crystal, case, method, remark, ZPE(TS) − ZPE(free gas) − ZPE(empty glass) [eV]
amorphous HfSiO4, "reaction Si-O + NH3 → Si-NH2 + H-O of one molecule with one Si-O bond, at one 1.59 Å bond picked as typical, with the attacked Si bonded to 4 O, and the leaving O to 1 Si and 1 Hf at an angle of 157° to the bond", r2SCAN+rVV10, a learned potential made the glass; the attacked bond doesn't fully break; a higher saddle may lie on the way, -0.02